TS4 of Si-O bond breaking in SiF₃-OSiH₃ (SiO₂ cluster model) by F⁻ anion in water, 4 further explicit waters, etchant at 1 mol/L, associative path; at this point: H transfer; ωB97M-V/SMD//B3LYP-D4; Si-O WBO (bond to leaving group): 0.43; intrinsic atomic orbital partial charge on the central silicon atom: 1.96 e; IAO atomic charge on the departing O atom: -0.91 e
second transition state in the aqueous cleavage of the Si-O bond of Si-OH at a corner of the cage Si4O6, whose other corners bear H (a cluster model of SiO2) by HF2⁻, 3 further explicit waters, etchant at 1 mol/L, associative path; at this point: Si-F forms and 3 H transfers; ωB97M-V/SMD//B3LYP-D4; Si-O WBO (bond to leaving group): 0.62; intrinsic atomic orbital partial charge on the central silicon atom: 1.86 e; IAO atomic charge on the departing O atom: -0.87 e; WBI of the forming Si–F bond: 0.21
the second intermediate in the aqueous cleavage of the Si-O bond of Si(CH3)(OH)2-OSiH3 (a cluster model of a low-k organosilicate) by H2O2 (keeping its O-O bond), 3 further explicit waters, etchant at 1 mol/L, associative path; at this point: adduct; ωB97M-V/SMD//B3LYP-D4; Si-O WBO (bond to leaving group): 0.31; intrinsic atomic orbital partial charge on the central silicon atom: 1.78 e; IAO atomic charge on the departing O atom: -0.85 e
the second transition state in the aqueous cleavage of the Si-O bond of Si(OSiH3)(OH)2-OSiH3 (a cluster model of SiO2) by F⁻, 2 further explicit waters, etchant at 1 mol/L, associative path; at this point: Si-O breaks; ωB97M-V/SMD//B3LYP-D4; Si-O WBO (bond to leaving group): 0.19; intrinsic atomic orbital partial charge on the central silicon atom: 1.94 e; IAO atomic charge on the departing O atom: -1.03 e
intermediate in the aqueous cleavage of the Si-O bond of SiH2(GeH3)-OH (a cluster model of SiGe) by OH⁻, 3 further explicit waters, etchant at 1 mol/L, associative path; at this point: adduct; ωB97M-V/SMD//B3LYP-D4; Si-O WBO (bond to leaving group): 0.68; intrinsic atomic orbital partial charge on the central silicon atom: 1.12 e; IAO atomic charge on the departing O atom: -0.88 e
the first transition state in the aqueous cleavage of the Si-O bond of Si(CH3)F2-OSiH3 (a cluster model of a low-k organosilicate) by HF, 3 further explicit waters, etchant at 1 mol/L, associative path; at this point: Si-F forms and 2 H transfers; ωB97M-V/SMD//B3LYP-D4; Si-O WBO (bond to leaving group): 0.72; intrinsic atomic orbital partial charge on the central silicon atom: 1.91 e; IAO atomic charge on the departing O atom: -1.00 e; WBI of the forming Si–F bond: 0.19
the intermediate in the aqueous cleavage of the Si-O bond of Si(NH2)(OH)2-OSiH3 (a cluster model of silicon oxynitride) by F⁻ with NH4⁺, 3 further explicit waters, etchant at 1 mol/L, its parts already together, associative path; at this point: adduct; ωB97M-V/SMD//B3LYP-D4; Si-O WBO (bond to leaving group): 0.52; intrinsic atomic orbital partial charge on the central silicon atom: 1.86 e; IAO atomic charge on the departing O atom: -1.03 e; Si-F Wiberg bond order (new bond): 0.46
second transition state in the aqueous cleavage of the Si-O bond of Si(CH3)(OH)2-OSiH3 (a cluster model of a low-k organosilicate) by water, 2 further explicit waters, in pure water, associative path; at this point: H transfer; ωB97M-V/SMD//B3LYP-D4; Si-O WBO (bond to leaving group): 0.52; intrinsic atomic orbital partial charge on the central silicon atom: 1.78 e; IAO atomic charge on the departing O atom: -1.04 e
the first transition state in the aqueous cleavage of the Si-O bond of Si(OH)3-OTi(OH)3 (a cluster model of a silicate of Ti) by water (helped by H3PO4), 3 further explicit waters, etchant at 1 mol/L, associative path; at this point: Si-O forms and 2 H transfers; ωB97M-V/SMD//B3LYP-D4; Si-O WBO (bond to leaving group): 0.66; intrinsic atomic orbital partial charge on the central silicon atom: 1.86 e; IAO atomic charge on the departing O atom: -0.83 e; WBI of the forming Si–O bond: 0.55
first intermediate in the aqueous cleavage of the Si-O bond of Si(OH)₃-OSi(OSiH₃)₃ (a cluster model of SiO₂) by HF with H₃O⁺, 3 further explicit waters, etchant at 1 mol/L, its parts already together, associative path; at this point: adduct; ωB97M-V/SMD//B3LYP-D4; Si-O WBO (bond to leaving group): 0.55; intrinsic atomic orbital partial charge on the central silicon atom: 1.93 e; IAO atomic charge on the departing O atom: -1.03 e; Si-F Wiberg bond order (new bond): 0.50
intermediate of water-mediated Si-O bond cleavage in Si(GeH₃)₃-OH (SiGe cluster model) in aqueous solution, 3 further explicit waters, in pure water, associative path; at this point: adduct; ωB97M-V/SMD//B3LYP-D4; Si-O WBO (bond to leaving group): 0.47; intrinsic atomic orbital partial charge on the central silicon atom: 0.89 e; IAO atomic charge on the departing O atom: -0.85 e
second reaction intermediate (IM2) in the aqueous-phase Si–O scission of the SiO₂ model cluster Si(OH)₂F-OSi(OH)₃ by H₃PO₄, no further explicit waters, etchant at 1 mol/L, associative path; at this point: adduct; ωB97M-V/SMD//B3LYP-D4; Si-O WBO (bond to leaving group): 0.29; intrinsic atomic orbital partial charge on the central silicon atom: 1.97 e; IAO atomic charge on the departing O atom: -0.84 e
first transition state in the aqueous cleavage of the Si-O bond of Si(OH)3-OH by HF2⁻, 4 further explicit waters, etchant at 1 mol/L, associative path; at this point: Si-F forms and H transfer; ωB97M-V/SMD//B3LYP-D4; Si-O WBO (bond to leaving group): 0.71; intrinsic atomic orbital partial charge on the central silicon atom: 1.91 e; IAO atomic charge on the departing O atom: -0.89 e; WBI of the forming Si–F bond: 0.22
the second transition state in the aqueous cleavage of the Si-O bond of Si(OH)2F-OSi(OH)3 (a cluster model of SiO2) by HF, 2 further explicit waters, etchant at 1 mol/L, associative path; at this point: H transfer; ωB97M-V/SMD//B3LYP-D4; Si-O WBO (bond to leaving group): 0.44; intrinsic atomic orbital partial charge on the central silicon atom: 1.97 e; IAO atomic charge on the departing O atom: -0.93 e
fourth transition state in the aqueous cleavage of the Si-O bond of SiF3-OTi(OH)3 (a cluster model of a silicate of Ti) by HF, 3 further explicit waters, etchant at 1 mol/L, associative path; at this point: H transfer; ωB97M-V/SMD//B3LYP-D4; Si-O WBO (bond to leaving group): 0.44; intrinsic atomic orbital partial charge on the central silicon atom: 1.98 e; IAO atomic charge on the departing O atom: -0.80 e
the second intermediate in the aqueous cleavage of the Si-O bond of SiF3-OHf(OH)3 (a cluster model of a silicate of Hf) by H3PO4, 3 further explicit waters, etchant at 1 mol/L, associative path; at this point: adduct; ωB97M-V/SMD//B3LYP-D4; Si-O WBO (bond to leaving group): 0.51; intrinsic atomic orbital partial charge on the central silicon atom: 2.03 e; IAO atomic charge on the departing O atom: -0.83 e
second transition state in the aqueous cleavage of the Si-O bond of SiF3-OH by water (helped by H3PO4), 3 further explicit waters, etchant at 1 mol/L, associative path; at this point: 2 H transfers; ωB97M-V/SMD//B3LYP-D4; Si-O WBO (bond to leaving group): 0.70; intrinsic atomic orbital partial charge on the central silicon atom: 2.03 e; IAO atomic charge on the departing O atom: -0.88 e
TS2 (Si–O hydrolysis by H2O, SiO₂ model cluster Si(OH)₃-OSi(OSiH₃)₃, aqueous phase), 3 further explicit waters, in pure water, associative path; at this point: H transfer; ωB97M-V/SMD//B3LYP-D4; Si-O WBO (bond to leaving group): 0.51; intrinsic atomic orbital partial charge on the central silicon atom: 1.88 e; IAO atomic charge on the departing O atom: -1.01 e